| formula | space group | method | lightness in the CIE L*a*b* color space | CIELAB a* (+ red, − green) | yellowness (b*) | metric chroma C*<sub>ab</sub> |
|---|---|---|---|---|---|---|
| rhombohedral V<sub>2</sub>Pd<sub>2</sub>C | R-3m, no. 166 | r2SCAN | 83 | 0.00 | 2 | 2 |
| rhombohedral Sc<sub>4</sub>NiRh<sub>2</sub>Au | R-3m, no. 166 | r2SCAN | 68 | 11 | 11 | 16 |
| orthorhombic SrCu<sub>4</sub>Ge<sub>2</sub> | Cmmm, no. 65 | r2SCAN | 78 | 1 | 9 | 9 |
| monoclinic Zr<sub>4</sub>RhPd<sub>3</sub> | Pm, no. 6 | r2SCAN | 77 | -1 | 7 | 7 |
| SrPt3P | P4mm | r2SCAN | 79 | -1 | 3 | 3 |
| rhombohedral Sc<sub>4</sub>IrPd<sub>2</sub> | R-3m, no. 166 | r2SCAN | 74 | -1 | 7 | 7 |
| orthorhombic ScPt<sub>4</sub> | Imma, no. 74 | r2SCAN | 82 | 1 | 2 | 3 |
| B2 TaRu | Pm-3m, no. 221 | r2SCAN | 73 | -1 | -8 | 8 |